First-principles data

Within r²SCAN+rVV10, a 3-atom Bi cluster on Cu(100) (lowest flat-lying form) is found to have a minimum Bi–Bi distance within the cluster of 3.10 Å, a closest contact with a surface Cu atom of 2.63 Å, a Σq_Bader over the cluster atoms of 0.24 e, a μ_spin(cluster), Hirshfeld of 0.0 μ_B and a cluster adhesion energy referenced to the unrelaxed gas-phase cluster in its supported shape (positive means bound) of 7.82 eV.